Calculated properties

We ran rev-vdW-DF2 on Pd2Te2IBr3 in Pm (remark: without LO-TO splitting) and found that its top optical phonon is 208 cm-1.